Simulation summary

antiperovskite Sm3TlC / r2SCAN / average atomic basin volume of samarium from Bader analysis: 21.3 Å^3 / average atomic basin volume of thallium from Bader analysis: 45.9 Å^3 / average atomic basin volume of carbon from Bader analysis: 18.1 Å^3
nickelous sulfate (NiSO4) in Pmn21, no. 31 / r2SCAN+U / average atomic basin volume of nickel from Bader analysis: 9.2 Å^3 / average atomic basin volume of sulfur from Bader analysis: 3.4 Å^3 / average atomic basin volume of oxygen from Bader analysis: 12.5 Å^3
CsCuS4 in P212121, no. 19 / r2SCAN+rVV10 / average atomic basin volume of cesium from Bader analysis: 36.5 Å^3 / average atomic basin volume of copper from Bader analysis: 13.7 Å^3 / average atomic basin volume of sulfur from Bader analysis: 25.6 Å^3
C21H15NS in P-1, no. 2 / r2SCAN+rVV10 / average atomic basin volume of carbon from Bader analysis: 10.9 Å^3 / average atomic basin volume of hydrogen from Bader analysis: 6.7 Å^3 / average atomic basin volume of nitrogen from Bader analysis: 15.8 Å^3 / average atomic basin volume of sulfur from Bader analysis: 25.0 Å^3
NbTe3 in P21/m, no. 11 / r2SCAN+rVV10 / average atomic basin volume of niobium from Bader analysis: 15.4 Å^3 / average atomic basin volume of tellurium from Bader analysis: 31.3 Å^3
Ti2Rh2In3 in R-3m, no. 166 / r2SCAN / average atomic basin volume of titanium from Bader analysis: 10.9 Å^3 / average atomic basin volume of rhodium from Bader analysis: 22.6 Å^3 / average atomic basin volume of indium from Bader analysis: 20.2 Å^3
Ca2CoIrO6 in P-1, no. 2 / r2SCAN+U / average atomic basin volume of calcium from Bader analysis: 11.7 Å^3 / average atomic basin volume of cobalt from Bader analysis: 8.5 Å^3 / average atomic basin volume of iridium from Bader analysis: 10.4 Å^3 / average atomic basin volume of oxygen from Bader analysis: 12.2 Å^3
Sc5Sn2Si2 in Cmce, no. 64 / r2SCAN / average atomic basin volume of scandium from Bader analysis: 12.3 Å^3 / average atomic basin volume of tin from Bader analysis: 37.3 Å^3 / average atomic basin volume of silicon from Bader analysis: 28.5 Å^3
VMo4 in C2/m, no. 12 / r2SCAN / average atomic basin volume of vanadium from Bader analysis: 11.1 Å^3 / average atomic basin volume of molybdenum from Bader analysis: 16.2 Å^3
MgAu2In in Fm-3m, no. 225 / r2SCAN / average atomic basin volume of magnesium from Bader analysis: 5.9 Å^3 / average atomic basin volume of gold from Bader analysis: 25.7 Å^3 / average atomic basin volume of indium from Bader analysis: 17.3 Å^3
Sc4MgNi in F-43m, no. 216 / r2SCAN / average atomic basin volume of scandium from Bader analysis: 17.0 Å^3 / average atomic basin volume of magnesium from Bader analysis: 24.5 Å^3 / average atomic basin volume of nickel from Bader analysis: 32.2 Å^3
Nb6C5 in P3112, no. 151 / r2SCAN / average atomic basin volume of niobium from Bader analysis: 12.7 Å^3 / average atomic basin volume of carbon from Bader analysis: 11.7 Å^3
Ba2Pt3AgSi4 in P-4m2, no. 115 / r2SCAN / average atomic basin volume of barium from Bader analysis: 22.8 Å^3 / average atomic basin volume of platinum from Bader analysis: 24.6 Å^3 / average atomic basin volume of silver from Bader analysis: 19.1 Å^3 / average atomic basin volume of silicon from Bader analysis: 15.4 Å^3
Sr2AgGa in P4/mmm, no. 123 / r2SCAN / average atomic basin volume of strontium from Bader analysis: 21.3 Å^3 / average atomic basin volume of silver from Bader analysis: 37.5 Å^3 / average atomic basin volume of gallium from Bader analysis: 37.8 Å^3
Ca3Rh3Si2 in Pnma, no. 62 / r2SCAN / average atomic basin volume of calcium from Bader analysis: 13.9 Å^3 / average atomic basin volume of rhodium from Bader analysis: 27.6 Å^3 / average atomic basin volume of silicon from Bader analysis: 16.9 Å^3
CaCu6Al5 in Fddd, no. 70 / r2SCAN / average atomic basin volume of calcium from Bader analysis: 13.3 Å^3 / average atomic basin volume of copper from Bader analysis: 18.0 Å^3 / average atomic basin volume of aluminum from Bader analysis: 10.3 Å^3